formula & case & functional & remark & result \\
\hline
amorphous In-Ga-O with In:Ga = 1:5 & Ga atom (neighbours O at 1.84, 1.85 and 1.89 Å; H at 1.57 Å; nearest metal Ga at 2.95 Å; 1.57 Å from the defect) at an O vacancy holding one H (charge -1; as H on metal; the missing O was bonded to 3 Ga; nearest metals Ga at 1.4 Å, Ga at 1.9 Å, Ga at 2.0 Å, Ga at 3.2 Å and Ga at 3.5 Å) & r2SCAN ΔSCF & not checked against measurements; a learned potential made the glass; metals trap two of the electrons, and in HSE06 such forms are almost never as stable as charge +1; without the cell's charged background, about 0.2 eV higher per unit of positive charge & ΔE_B(Ga 2p) with respect to the pristine-film Ga average -0.45 eV \\
non-crystalline In–Ga–Zn oxide with [In]:[Ga]:[Zn] = 3:1:1 & Ga atom (neighbours O at 1.83, 1.84, 1.92 and 2.01 Å; H at 1.79 Å; nearest metal Ga at 2.99 Å; 1.79 Å from the defect) at an O vacancy with one H 2.1 Å away (charge -1; as H on metal; the missing O was bonded to 1 In and 3 Zn; the metals nearest to the vacant site are Zn at 1.6 Å, Zn at 1.9 Å, In at 2.0 Å, Zn at 2.7 Å and Zn at 3.3 Å) & LAK ΔSCF on r2SCAN geometries & not checked against measurements; a learned potential made the glass; it may ionize in a larger cell; metals trap two of the electrons, and in HSE06 such forms are almost never as stable as charge +1; without the cell's charged background, about 0.2 eV higher per unit of positive charge & ΔE_B(Ga 2p) with respect to the pristine-film Ga average -0.30 eV \\
non-crystalline In–Ga–Zn oxide with [In]:[Ga]:[Zn] = 3:1:2 & Ga atom (neighbours O at 1.82, 1.89, 2.00 and 2.20 Å; H at 1.64 Å; nearest metal In at 3.00 Å; 1.64 Å from the defect) at an O vacancy with one H 2.0 Å away (charge -1; as H on metal; the missing O was bonded to 3 In; the metals nearest to the vacant site are In at 1.7 Å, In at 1.7 Å, In at 2.2 Å, Ga at 3.6 Å and Ga at 3.6 Å) & r2SCAN ΔSCF & not checked against measurements; a learned potential made the glass; metals trap two of the electrons, and in HSE06 such forms are almost never as stable as charge +1; without the cell's charged background, about 0.2 eV higher per unit of positive charge & ΔE_B(Ga 2p) with respect to the pristine-film Ga average -0.30 eV \\
Ga₂O₃ (amorphous) & Ga atom (with a share of the trapped electrons; neighbours O at 1.81, 1.92 and 1.95 Å; nearest metal Ga at 2.45 Å; 4.79 Å from the defect) at interstitial H (charge -1; as a hydroxyl; nearest metals Ga at 2.4 Å, Ga at 2.5 Å, Ga at 2.7 Å, Ga at 2.9 Å and Ga at 3.2 Å) & HSE06 ΔSCF on r2SCAN geometries & not checked against measurements; a learned potential made the glass; metals trap two of the electrons; includes a lasting rearrangement of the glass; without the cell's charged background, about 0.2 eV higher per unit of positive charge & ΔE_B(Ga 2p) with respect to the pristine-film Ga average -0.93 eV \\
amorphous Ga-Zn-O with Ga:Zn = 1:2 & Ga atom (neighbours O at 1.90, 1.91, 1.97 and 2.08 Å; H at 1.59 Å; nearest metal Ga at 2.90 Å; 1.59 Å from the defect) at an O vacancy holding two H (charge +2; as one H on metal and a hydroxyl; the missing O was bonded to 2 Ga and 1 Zn; nearest metals Ga at 1.9 Å, Ga at 1.9 Å, Ga at 2.9 Å, Zn at 3.0 Å and Zn at 3.3 Å) & r2SCAN ΔSCF & not checked against measurements; a learned potential made the glass; without the cell's charged background, about 0.2 eV higher per unit of positive charge & ΔE_B(Ga 2p) with respect to the pristine-film Ga average 0.08 eV \\
alpha-GaN & Ga-site Li complexed with N-site As, charge -2, atom: Ga with 3 N at 1.96 Å and 1 As at 2.26 Å, 2.3 Å from the defect & PBEsol ΔSCF on r2SCAN geometries & such values missed their lab check, which had only other elements & ΔBE(Ga 2p) vs. defect-free bulk -1.00 eV \\
amorphous Ga-Zn-O with Ga:Zn = 5:1 & Ga atom (with a share of the trapped electrons; neighbours O at 1.86, 1.97 and 1.98 Å; nearest metal Ga at 2.51 Å; 1.26 Å from the defect) at an O vacancy (charge 0; the missing O was bonded to 3 Ga; nearest metals Ga at 1.3 Å, Ga at 1.4 Å, Ga at 3.0 Å, Ga at 3.2 Å and Ga at 3.5 Å) & LAK ΔSCF on r2SCAN geometries & not checked against measurements; a learned potential made the glass; includes a lasting rearrangement of the glass & ΔE_B(Ga 2p) with respect to the pristine-film Ga average -0.22 eV \\
non-crystalline In–Ga–Zn oxide with [In]:[Ga]:[Zn] = 1:4:1 & Ga atom (with a share of the trapped electrons; neighbours O at 1.91, 1.95 and 1.95 Å; nearest metal Ga at 2.48 Å; 4.45 Å from the defect) at an O vacancy holding one H (charge -1; as H on metal; the missing O was bonded to 1 In and 3 Ga; nearest metals Ga at 1.8 Å, Ga at 2.0 Å, In at 2.5 Å, Ga at 2.5 Å and Ga at 3.1 Å) & r2SCAN ΔSCF & not checked against measurements; a learned potential made the glass; metals trap two of the electrons, and in HSE06 such forms are almost never as stable as charge +1; without the cell's charged background, about 0.2 eV higher per unit of positive charge & ΔE_B(Ga 2p) with respect to the pristine-film Ga average -0.60 eV \\
Al₂O₃/GaN(0001) interface & Ga atom (bonded to 3 N at 1.88 to 1.89 Å; 2.4 Å from the defect's centre; 1.2 Å into the GaN from the interface at the Ga face (0001) of GaN) at an O vacancy (charge +2; 1.1 Å into the amorphous Al2O3 from the interface at the Ga face (0001) of GaN) in a stack & PBEsol ΔSCF on HSE06 geometries & atoms' shifts narrowly missed their lab check; one small model of the interface; the glass has partly ordered; includes a wider rearrangement of the stack & Ga 2p XPS peak shift towards higher binding energy from the mean peak position inside defect-free GaN 1.39 eV; initial-state component of the Ga 2p binding-energy shift, referenced to the average peak position inside the pristine GaN 1.39 eV; ΔE_B(Ga 2p), final-state component, referred to the average line inside the GaN in the defect-free structure 0.00 eV \\
amorphous In-Ga-O with In:Ga = 2:1 & metal atom (of those within 4 Å) whose 1s level changes most at interstitial H (charge +1) & LAK ΔSCF on r2SCAN geometries & not checked against measurements; a learned potential made the glass; without the cell's charged background, about 0.2 eV higher per unit of positive charge; some sites include a lasting rearrangement of the glass & Ga 2p BE shift vs. the defect-free film's Ga mean (average of 14 Ga sites) 0.17 eV; minimum Ga 2p core-level binding-energy shift over 14 Ga sites (relative to the Ga mean in the defect-free film) -0.32 eV; highest gallium 2p binding-energy shift among the 14 sites occupied by gallium, with that element's mean in the defect-free film taken as zero 0.35 eV; mean Ga 2p core-level binding-energy shift over the 7 sites bonded to 4 O (relative to the Ga mean in the defect-free film) 0.11 eV; mean Ga 2p core-level binding-energy shift over the 4 sites bonded to 5 O (relative to the Ga mean in the defect-free film) 0.20 eV; mean Ga 2p core-level binding-energy shift over the 3 sites bonded to 6 O (relative to the Ga mean in the defect-free film) 0.24 eV \\
non-crystalline In–Ga–Zn oxide with [In]:[Ga]:[Zn] = 1:1:2 & metal atom (of those within 4 Å) whose 1s level changes most at interstitial H (charge +1) & r2SCAN ΔSCF & not checked against measurements; a learned potential made the glass; without the cell's charged background, about 0.2 eV higher per unit of positive charge; some sites include a lasting rearrangement of the glass & Ga 2p BE shift vs. the defect-free film's Ga mean (average of 11 Ga sites) 0.24 eV; minimum Ga 2p core-level binding-energy shift over 11 Ga sites (relative to the Ga mean in the defect-free film) -0.22 eV; highest gallium 2p binding-energy shift among the 11 sites occupied by gallium, with that element's mean in the defect-free film taken as zero 0.54 eV; In 3d BE shift vs. the defect-free film's In mean (average of 6 In sites) 0.13 eV; minimum In 3d core-level binding-energy shift over 6 In sites (relative to the In mean in the defect-free film) -0.29 eV; highest indium 3d binding-energy shift among the 6 sites occupied by indium, with that element's mean in the defect-free film taken as zero 0.42 eV \\
fully strained Al₀.₂₅Ga₀.₇₅N epilayer on GaN(0001) & Ga atom (bonded to 3 N at 1.95 to 2.00 Å; 1.9 Å from the defect's centre; 0.9 Å into the GaN from the interface at the Ga face (0001) of GaN) at an N vacancy (charge 0; spin moment 1 μB; 1.6 Å into the GaN from the interface at the Ga face (0001) of GaN) in a stack & r2SCAN ΔSCF on HSE06 geometries & atoms' shifts narrowly missed their lab check; one small model of the interface; the alloy is an ordered stand-in; the mean of any spin-split line & Ga 2p XPS peak shift towards higher binding energy from the mean peak position inside defect-free GaN -0.18 eV \\